Calculated properties

an unsaturated bond on a Ga atom bonded to three N atoms, close to the interface of Al2O3 on Al0.25Ga0.75N(0001) (0.9 Å into the Al0.25Ga0.75N from interface 1, the Ga face, (0001), of Al0.25Ga0.75N against Al2O3, total charge 0, reaction: among the atoms of Ga-F + H2O, a step that breaks Ga-F, O-Al, Al-F and O-H and forms O-H, Al-O and Al-F) was studied in r²SCAN (remark: one path at one site in one model; a more direct path may be much lower; not checked against measurements), where its transition-state energy relative to the isolated neutral passivated site and gas-phase H2O equals 1.26 eV.